We ran one-shot HSE06 on r2SCAN+rVV10 orbitals and geometries on a free-standing (-101) film of 8 cation layers cut from monoclinic (P21/c) HfO2 (with 1 NH3 taken up on each face per 35 Å² cell) (remark: not checked against measurements) and found that its surface energy γ (mean of both faces, relative to the crystal and free NH3 at 0 K) is 0.95 J/m^2, its energy with respect to the bulk monoclinic (P21/c) phase and isolated NH3 at 0 K is 256.1 meV per cation and its ΔE_ads per NH3 vs. the bare slab (exothermic if negative) is -1.140 eV.